Calculated properties

Task: estimate the r²SCAN result for a sheet of MnNiS4 [C2/m] (1 layer).
Answer: maximum spin magnetic moment on a single atom 3.021 μ_B